derived from HSE06, and from the Bethe-Salpeter equation (on r2SCAN's bands, from G0W0's gap), with any spin-orbit correction run on trigonal Ge2TeO6 (P-31m), gap: G0W0 finished: photon energy of the first bright exciton, with its try's spin-orbit shift = 3.02 eV
r²SCAN run on brizziite (NaSbO3) finished: shear modulus = 42.8 GPa, Young's modulus = 110 GPa
r²SCAN run on tetragonal MoReAl2Si2 (P4mm), (001)-oriented surface finished: surface energy = 1.71 J/m²
r2SCAN+rVV10 run on tetragonal KIn4(PF6)4I (I4) finished: density = 3.71 g/cm³, energy above competing phases = 63 meV/atom, cohesive energy = 4.03 eV/atom